First-principles data

| crystal | system | method | length of the new Si-Si bond in the product [Å] | length of the new Cl-Si bond in the product [Å] |
|---|---|---|---|---|
| bare Si(100) in the p(2×2) buckled-dimer reconstruction | reaction SiHCl3 → SiHCl2* + Cl*, 1.18 nm² of surface per supercell | r2SCAN+rVV10 | 2.33 | 2.08 |